When the reaction H2S(g) → SH* + H* (dissociative adsorption; SH goes to the Ga atom and H to the As atom) at two bonded surface atoms (bare Ga and bare As) on clean GaAs(111)A-2×2 (1.66 nm² cell) is calculated with r2SCAN+rVV10 (remark: not checked against measurements), the reactant adsorption energy (negative if bound) is -0.45 eV and the energy change on going from the separated reactants to the product is -0.68 eV.
We ran RPBE//r2SCAN+rVV10 on the reaction O-H* + Si2H6 → O-SiH3* + SiH4 (first ligand exchange) on amorphous InGaZnO4 surface with 6.9 OH groups per square nanometer (calculated in a cell of 1.16 square nanometers) (remark: not checked against measurements; one patch of a glass that a learned potential made) and found that its E_ads before reaction (negative = bound) is 0.23 eV, its E_rxn (non-interacting reactants to non-interacting products) is -0.74 eV, its reaction energy from separated reactants to separated products at the most favorable site found is -0.74 eV, its reaction energy from isolated reactants to adsorbed products (before desorption) is -0.46 eV and its volatile by-product desorption energy is -0.28 eV.
We ran HSE06-D3(BJ)//r2SCAN+rVV10 with a CCSD(T) cluster correction on the etch step (*Si)3Si• + PF5(g) → (*Si)3SiF + PF4(g) (the dangling bond taking F from PF5) on Si(111), with one F on each top Si atom (1.15 nm² cell) (remark: not checked against measurements; a structure isn't fully relaxed) and found that its reactant adsorption energy before reaction (negative means binding) is -0.21 eV, its energy of the separated products relative to the separated reactants is 0.06 eV and its reaction energy from the separated reactants to the adsorbed products, before desorption is -0.12 eV.
When the etch step (*Si)3CH + O(g) → (*Si)3C• + OH(g) (O• taking H) on 4H-SiC(000-1), with one H on each top C atom (0.98 nm² cell) is calculated with HSE06-D3(BJ)//r2SCAN+rVV10 (remark: not checked against measurements; on the hexagonally stacked one of this polytype's two terraces; the gas has taken charge in one state, which semilocal DFT tends to put too low), the reactant adsorption energy before reaction (negative means binding) is -0.11 eV.